RhRuSc2 (Fm-3m, no. 225) by DFT (r2SCAN) -> formation energy -0.85 eV/atom
AlBe4Cu (F-43m, no. 216) by DFT (r2SCAN) -> formation energy -0.09 eV/atom
SnCuLiO4 (C2/m, no. 12) by DFT (r2SCAN) -> formation energy -1.47 eV/atom
In4NiCa (Cmcm, no. 63), NSP calculation by r²SCAN+rVV10 -> formation energy -0.39 eV/atom